With SevenNet-0+D3(BJ) (machine-learned potential), we obtain for a nanosheet of ordered In₀.₇₅Ga₀.₂₅Se (Cm) (thickness of 2 layers) a cleavage energy of 0.29 J/m2.

Calculations on the (100) surface of NbWGe2Si2 (C2/m) (4.1 Å film) with DFT-r2SCAN yield a mean distance to the nearest neighbour of 2.527 Å, a distance between the film's outermost nuclei of 3.066 Å and a shortest distance between two atoms of 2.502 Å.